DFT results

DFT-LDA predicts that GdB6 (Pm-3m, no. 221) has a formation enthalpy of -0.47 eV/atom. revPBE gives β-RuP4 (P-1) a formation enthalpy of -0.43 eV/atom.